Simulation summary

| crystal | space group | system | functional | remark | result |
|---|---|---|---|---|---|
| trigonal Ge5Si7 | P3m1 | uniaxial strain ε = -2% along [1-100] | HSE06 hybrid DFT | - | calculated VBM–CBM gap 0.43 eV |
| hexagonal CdHg3 | P63/mmc | lattice parameters set to Ag3Cd values | DFT (PBE) | doubtful | density of states within about 0.2 eV of the Fermi energy 0.273 states/eV per atom |
| orthorhombic MoWO6 | Pmm2 | -1.2% (001) biaxial strain | DFT (PBE) | - | calculated VBM–CBM gap 0.23 eV |
| orthorhombic AlB7N8 | Imm2 | P = 3 GPa | PBE+D3(BJ) | - | calculated minimum direct band gap 2.546 eV |